(101)-oriented alpha-cristobalite SiO2 with 4.9 Q3 Si-OH surface sites per nm², band of the symmetric C-H stretch of CH3 bonded to O (one mode per cell) at the reacting site after the step O-HfCl3* + MeOH → O-HfCl2(OMe)* + HCl (earlier: HfCl4 binds at O-H and loses Cl as HCl), 1.6 nm² supercell / rev-vdW-DF2 (remark: the product may have lower forms) / bond length averaged over the stretching bonds 1.103 Å
amorphous InGaZnO4 with 6.9 OH/nm², band of the Si-O stretch of O bonded to Ga and Si (mixed with the Ga-O stretch of O bonded to Ga and Si; one mode per cell) at the reacting site before the step O-SiH3* + H2O → O-SiH2(OH)* + H2 (earlier: SiH3(NiPr2) binds at O-H and loses NiPr2 as HNiPr2), 1.2 nm² supercell / DFT (PBEsol) (remark: one small patch, and a learned potential made the glass) / bond length averaged over the stretching bonds 1.632 Å
pristine Ru(0001), band of the C-H stretch of CH2 bonded to C and three Ru (the lower in wavenumber of 2 such; one mode per cell) at the reacting site after the step ZnEt* → Zn* + Et* (earlier: ZnEt2 dissociates at its bond to Et), 1.0 nm² supercell / r2SCAN+rVV10 (remark: the product may have lower forms) / bond length averaged over the stretching bonds 1.154 Å / Cartesian spring constant between the bonded atoms along the internuclear axis 17.0 eV/Å²
β-Si3N4(0001) with surface densities of 6.0 nm⁻² for NH2 and 6.0 nm⁻² for NH, band of the C-H stretch of CH2 bonded to two C (the higher in wavenumber of 2 such; one mode per cell) at the reacting site after the step Ru(chd)(CO)3 → Ru(chd)(CO)2* + CO (chd = 1,3-cyclohexadiene), 1.5 nm² supercell / r2SCAN+rVV10 (remark: the product may have lower forms) / bond length averaged over the stretching bonds 1.094 Å / Cartesian spring constant between the bonded atoms along the internuclear axis 29.2 eV/Å²
hydroxylated m-HfO2(-111) with 2.3 terminal and 2.3 bridging OH groups per nm², band of the symmetric S-O stretch of O bonded to Hf and S (mixed with the skeletal bend at S bonded to C and three O; one mode per cell) at the reacting site after the step OH* + MeSO3H → O3SMe* + H2O, 1.3 nm² supercell / rev-vdW-DF2 (remark: the product may have lower forms) / bond length averaged over the stretching bonds 1.507 Å